Calculated properties

- sinoite (disilicon dinitride oxide), missing Si atom, charge -1, spin 1/2, about C1 symmetry, nucleus: Si with 1 O at 1.63 Å and 3 N at 1.71 to 1.74 Å, 1.71 Å from the atom with the most spin, the lower in isotropic coupling's size of 2 such: r2SCAN on HSE06 geometries (remark: this charge is never the stable one; the isotropic part lacks core polarization) isotropic ²⁹Si hyperfine coupling a 32.5 MHz, axial ²⁹Si hyperfine coupling b (A∥ = a + 2b) -1.17 MHz
- polar orthorhombic (Pca21) ZrO2 with Ba on 9.38% of the cation sites and compensating vacancies on 4.69% of the O sites, stress-free, one quasi-random Zr29Ba3O61 cell, single domain, axis 1 the long one and 3 along the polarization as counted from fluorite: r2SCAN+rVV10 (remark: not checked against measurements; the polar phase is strongly distorted) elastic constant C11 278 GPa, elastic constant C22 307 GPa, elastic constant C33 328 GPa, elastic constant C23 112 GPa, elastic constant C13 101 GPa, elastic constant C12 112 GPa
- cubic Al$_{3}$Sc (scandium trialuminide) in Pm$\bar{3}$m, unsupported 0.61-nm-thick nanosheet with (100) faces, made, 3 atomic layers thick, Al-terminated top and bottom, top side covered with 6 ordered Cl adatoms per nm², current in the [010] direction at 300 K: PBEsol on rescaled r2SCAN geometries (remark: not checked against measurements) ballistic conductance per width 5.13 G₀/nm, ballistic conductance per cross-sectional area 0.650 ×10¹⁵ S/m², ratio to the bulk's ballistic conductance per area 1.11, ratio to the bulk's conductivity (at the same constant relaxation time) 0.874, ratio to the clean film's ballistic conductance (along the same crystal direction) 0.904
- Σ9 (221)[1-10] symmetric tilt grain boundary in CsCl-type RuAl: r²SCAN (remark: not checked against measurements) grain boundary energy 1.582 J/m², excess volume per area 0.28 Å
- gaseous B(allyl)Cl2, name: (allyl)dichloroborane: ωB97M-V//ωB97X-D3(BJ) change in the cation's energy on relaxing from the neutral's geometry -0.45 eV
- orthorhombic Pca2₁ Hf$_{0.5}$Zr$_{0.5}$O$_{2}$, (001) film, +2% biaxial strain, Hf$_{16}$Zr$_{16}$O$_{64}$ SQS cell, homogeneous polarization switching via the tetragonal phase: PBEsol (remark: not checked against measurements; the tetragonal structure is no minimum here, so the path may pass by others) switching barrier 60.6 meV per formula unit, spontaneous polarization (half the charge switched along c) 46.9 μC/cm²
- layered hexagonal AlN doped with 16.7 cat% Gd, held flat, epitaxially strained to the (0001) plane of the wurtzite phase at +2% biaxial strain, single Al$_{40}$Gd$_{8}$N$_{48}$ SQS: r2SCAN+rVV10 mean Bader charge of Al 2.50 e, mean Bader charge of Gd 1.85 e, mean Bader charge of N -2.40 e
- loss of H⁺ from C$_{6}$H$_{15}$NO$_{3}$ to give C$_{6}$H$_{14}$NO$_{3}$⁻ in water, ligand, in any protonation state: triethanolamine: ωB97M-V/SMD//B3LYP-D4 with 12 explicit outer waters plus a DLPNO-CCSD(T) correction found without them (remark: the method's mean absolute error on like measurements is 1.0 log units) pKa at 25 °C 14.9